{"compound": "Mg2HfGeO6", "space_group": "R3", "method": "SCAN", "electron effective mass [electron masses]": 0.49}
{"compound": "SrAuZnSi2", "space_group": "I-4m2", "system": "(1 0 0) face, 8.5 Å slab", "method": "SevenNet-l3i5 (machine-learned potential)", "surface energy [J/m²]": 0.59}
{"compound": "Cs2ReFBr5", "space_group": "I4mm", "system": "(100) surface, 14.9 Å film", "method": "HISS", "remark": "not the ground state", "magnetic moment [μB per atom]": 0.33}
{"compound": "HfZrMoRh", "space_group": "F-43m", "system": "neutral antisite Rh on the Zr sublattice (RhZr), 32 atoms per supercell, pure elements as reference", "method": "r2SCAN meta-GGA", "formation energy [eV]": 0.84}
{"compound": "calcium peroxide", "system": "slab model of the (001) surface, approx. thickness 14 Å, Sr instead of the outermost Ca", "method": "HSE06 hybrid DFT", "ionization energy [eV]": 3.92}
{"compound": "BaIn4Ge2", "space_group": "P42/mnm", "system": "Sn substituting for Ge, 1 in 8", "method": "r2SCAN meta-GGA", "lattice constant a [Å]": 9.187, "lattice constant c [Å]": 4.558, "mean distance from the doped site to its 6 nearest neighbours [Å]": 3.077, "change in volume per atom [%]": 1.532}
{"compound": "orthorhombic copper zinc silicon sulfide", "system": "Cd-for-Si substitution (CdSi), 1 in every 4 substituted", "method": "DFT (PBEsol)", "calculated widest gap near the Fermi level [eV]": 1.309, "calculated gap between filled and empty levels [eV]": 0.000, "measured": "undoped Cu2ZnSiS4 (orthorhombic, wurtzite-derived, Pmn21): band gap 3.25 eV"}
{"compound": "NbW2AlN4", "space_group": "P3m1", "system": "(11-20) face, 4.5 Å slab", "method": "r2SCAN meta-GGA", "mean distance to the nearest neighbour [Å]": 1.934, "distance between the film's outermost nuclei [Å]": 3.594, "shortest distance between two atoms [Å]": 1.826}
{"compound": "HfPd2Cu", "space_group": "I4/mmm", "method": "SevenNet-0 (machine-learned potential)", "formation energy [eV per atom]": -0.64}
{"compound": "AlBiSe", "system": "Pb-for-Bi substitution (PbBi) in a sheet, 1 in every 12 substituted", "method": "r2SCAN+D3(BJ)", "work function [eV]": 4.07}
{"compound": "MgNiSn2", "space_group": "Cmmm", "method": "r2SCAN meta-GGA", "formation energy [eV per atom]": -0.12}
{"compound": "Au4AlP10", "space_group": "R3m", "system": "neutral antisite Al on the Au sublattice (AlAu) (4-fold site), 30 atoms per supercell, pure elements as reference", "method": "LAK", "remark": "doubtful: it includes the strain energy of another functional's geometry", "formation energy [eV]": 0.14}
{"compound": "Y3ScAl4", "space_group": "P4/mmm", "system": "(1 1 0) face, 4.9 Å slab", "method": "HSE06 hybrid DFT", "calculated band gap [eV]": 0.00}
{"compound": "Y2Sc3", "space_group": "I4/mmm", "system": "(1 1 0) face, 9.5 Å slab", "method": "PET-OMAD-S (machine-learned potential)", "surface energy [J/m²]": 0.95}
{"compound": "Hf3ZrN2", "space_group": "P-3m1", "system": "O-for-N substitution (ON) (next to 6 Hf), 1 in every 12 substituted", "method": "r2SCAN meta-GGA", "density of states within about 0.4 eV of the Fermi level [states/eV per atom]": 0.584}
{"compound": "Y2CoIn8", "space_group": "Cmmm", "system": "Lu-for-Y substitution (LuY), 1 in every 6 substituted", "method": "r2SCAN meta-GGA", "density of states within about 0.4 eV of the Fermi level [states/eV per atom]": 0.388}